Calculated properties

## a-Al2O3 with an OH site density of 7.2 sites/nm², RuO4 adsorbed, surface cell area 1.11 nm²
transition-state theory on ωB97M-V//r²SCAN+rVV10 results
remark: not checked against measurements; includes a surface proton's move; one patch of a glass that a learned potential made; the slab has a lower form
activation energy for molecular desorption from the Arrhenius equation at 250 °C: 0.71 eV
150 °C rate constant for desorption as the intact molecule, as log10(k/s⁻¹): 7.4
250 °C rate constant for desorption as the intact molecule, as log10(k/s⁻¹): 9.1
350 °C rate constant for desorption as the intact molecule, as log10(k/s⁻¹): 10.2
450 °C rate constant for desorption as the intact molecule, as log10(k/s⁻¹): 10.9

## bare W(110), MoO2Cl2 adsorbed on a full inhibitor layer of butanal (bound by butanal → C4H7O* + ½ H2; 4.0 per nm²), 1.48 nm² cell
transition-state theory on optB88-vdW//r²SCAN+rVV10 results
remark: not checked against measurements; with estimated vibrations
activation energy for molecular desorption from the Arrhenius equation at 400 °C: 1.23 eV
250 °C rate constant for desorption as the intact molecule, as log10(k/s⁻¹): 6.1
400 °C rate constant for desorption as the intact molecule, as log10(k/s⁻¹): 8.8
550 °C rate constant for desorption as the intact molecule, as log10(k/s⁻¹): 10.5

## methylated amorphous SiO2 with 2.8 × 10¹⁴ Si-CH3/cm² and 1.4 × 10¹⁴ OH/cm² (SiOCH model), tetrakis(dimethylamido)hafnium adsorbed, surface cell area 1.45 nm²
transition-state theory on r²SCAN+rVV10 results
remark: not checked against measurements; one patch of a glass that a learned potential made; the slab may have a lower form
activation energy for molecular desorption from the Arrhenius equation at 250 °C: 1.08 eV
log₁₀ of the Arrhenius prefactor for desorption of the intact molecule, in s⁻¹, at 250 °C: 22.2
150 °C rate constant for desorption as the intact molecule, as log10(k/s⁻¹): 9.4
250 °C rate constant for desorption as the intact molecule, as log10(k/s⁻¹): 11.9

## a-HfO2 with an OH site density of 6.7 sites/nm², (benzene)(1,3-cyclohexadiene)ruthenium adsorbed, surface cell area 1.19 nm²
transition-state theory on rev-vdW-DF2//r²SCAN+rVV10 results
remark: not checked against measurements; one patch of a glass that a learned potential made
activation energy for molecular desorption from the Arrhenius equation at 250 °C: 0.90 eV
150 °C rate constant for desorption as the intact molecule, as log10(k/s⁻¹): 6.9
250 °C rate constant for desorption as the intact molecule, as log10(k/s⁻¹): 9.0
350 °C rate constant for desorption as the intact molecule, as log10(k/s⁻¹): 10.4
450 °C rate constant for desorption as the intact molecule, as log10(k/s⁻¹): 11.4

## clean (111) surface of copper, RuO4 adsorbed on a full inhibitor layer of hexafluoroacetylacetone (enol) (bound by Hhfac → C5HO2F6* + ½ H2; 2.7 per nm²), less one molecule per cell,, surface cell area 1.48 nm²
transition-state theory on optB88-vdW//r²SCAN+rVV10 results
remark: not checked against measurements; with estimated vibrations
activation energy for molecular desorption from the Arrhenius equation at 250 °C: 2.81 eV
150 °C rate constant for desorption as the intact molecule, as log10(k/s⁻¹): -16.4
250 °C rate constant for desorption as the intact molecule, as log10(k/s⁻¹): -10.0
350 °C rate constant for desorption as the intact molecule, as log10(k/s⁻¹): -5.7

## amorphous Si3N4 film surface with NH2 and NH site densities of 4.3 and 4.3 nm⁻², respectively, (1,3-cyclohexadiene)(p-cymene)ruthenium adsorbed on a full inhibitor layer of acetic acid (bound by AcOH + NH2* → C2H3O2* + NH3; 4.3 per nm²), less one molecule per cell,, surface cell area 1.16 nm²
transition-state theory on ωB97M-V//r²SCAN+rVV10 results
remark: not checked against measurements; one patch of a glass that a learned potential made; the slab has a lower form; with estimated vibrations
activation energy for molecular desorption from the Arrhenius equation at 250 °C: 1.16 eV
150 °C rate constant for desorption as the intact molecule, as log10(k/s⁻¹): 5.1
250 °C rate constant for desorption as the intact molecule, as log10(k/s⁻¹): 7.8
350 °C rate constant for desorption as the intact molecule, as log10(k/s⁻¹): 9.5

## bare (010) surface plane of NiSi (Pnma indexing, shortest cell edge along b), RuO4 adsorbed, surface cell area 1.13 nm²
transition-state theory on optB88-vdW//r²SCAN+rVV10 results
remark: not checked against measurements; the adsorbed molecule has a nearly broken bond; the slab has a lower form
activation energy for molecular desorption from the Arrhenius equation at 250 °C: 6.76 eV
150 °C rate constant for desorption as the intact molecule, as log10(k/s⁻¹): -62.8
250 °C rate constant for desorption as the intact molecule, as log10(k/s⁻¹): -47.4
350 °C rate constant for desorption as the intact molecule, as log10(k/s⁻¹): -37.0
450 °C rate constant for desorption as the intact molecule, as log10(k/s⁻¹): -29.5

## wurtzite-structure (B4) CoO(0001) with 5.7 bridging OH per nm², standing in for the native oxide of cobalt, (dimethylamino)trimethylsilane adsorbed, surface cell area 1.40 nm²
transition-state theory on HSE06-D3(BJ)//r²SCAN+rVV10 results
remark: not checked against measurements
activation energy for molecular desorption from the Arrhenius equation at 250 °C: 0.69 eV
150 °C rate constant for desorption as the intact molecule, as log10(k/s⁻¹): 9.3
250 °C rate constant for desorption as the intact molecule, as log10(k/s⁻¹): 10.9
350 °C rate constant for desorption as the intact molecule, as log10(k/s⁻¹): 12.0
450 °C rate constant for desorption as the intact molecule, as log10(k/s⁻¹): 12.7

## clean TiN(100) surface, tricarbonyl(2,3-dimethylbutadiene)ruthenium adsorbed, surface cell area 1.16 nm²
transition-state theory on optB88-vdW//r²SCAN+rVV10 results
remark: not checked against measurements
activation energy for molecular desorption from the Arrhenius equation at 250 °C: 1.48 eV
150 °C rate constant for desorption as the intact molecule, as log10(k/s⁻¹): 2.8
250 °C rate constant for desorption as the intact molecule, as log10(k/s⁻¹): 6.2
350 °C rate constant for desorption as the intact molecule, as log10(k/s⁻¹): 8.5
450 °C rate constant for desorption as the intact molecule, as log10(k/s⁻¹): 10.1

## bare Ru(0001), H2 adsorbed on a full inhibitor layer of aniline (bound by aniline → C6H6N* + ½ H2; 1.9 per nm²), 1.57 nm² cell
transition-state theory on optB88-vdW//r²SCAN+rVV10 results
remark: r2SCAN+rVV10 missed its lab check on layers' densities and losses
activation energy for molecular desorption from the Arrhenius equation at 250 °C: 0.24 eV
150 °C rate constant for desorption as the intact molecule, as log10(k/s⁻¹): 12.2
250 °C rate constant for desorption as the intact molecule, as log10(k/s⁻¹): 12.8

## amorphous WO3 slab with a surface OH density of 4.1 per nm², modeling the native oxide on tungsten, butanethiol adsorbed, surface cell area 1.46 nm²
transition-state theory on r²SCAN+rVV10 results
remark: not checked against measurements; one patch of a glass that a learned potential made
activation energy for molecular desorption from the Arrhenius equation at 250 °C: 0.78 eV
log₁₀ of the Arrhenius prefactor for desorption of the intact molecule, in s⁻¹, at 250 °C: 17.2
150 °C rate constant for desorption as the intact molecule, as log10(k/s⁻¹): 8.0
250 °C rate constant for desorption as the intact molecule, as log10(k/s⁻¹): 9.8
350 °C rate constant for desorption as the intact molecule, as log10(k/s⁻¹): 10.9
450 °C rate constant for desorption as the intact molecule, as log10(k/s⁻¹): 11.8

## SiC (4H polytype, (0001) surface, one OH bound to each top Si), bis(ethylcyclopentadienyl)ruthenium adsorbed, surface cell area 0.98 nm²
transition-state theory on r²SCAN+rVV10 results
remark: not checked against measurements; on the hexagonally stacked one of this polytype's two terraces
activation energy for molecular desorption from the Arrhenius equation at 250 °C: 0.68 eV
log₁₀ of the Arrhenius prefactor for desorption of the intact molecule, in s⁻¹, at 250 °C: 17.5
150 °C rate constant for desorption as the intact molecule, as log10(k/s⁻¹): 9.4
250 °C rate constant for desorption as the intact molecule, as log10(k/s⁻¹): 10.9
350 °C rate constant for desorption as the intact molecule, as log10(k/s⁻¹): 12.0
450 °C rate constant for desorption as the intact molecule, as log10(k/s⁻¹): 12.7